Computed values

compound  symmetry  functional  formation energy [eV/atom]
V2Sr3O8  R-3m, rhombohedral  GGA-PBEsol  -2.95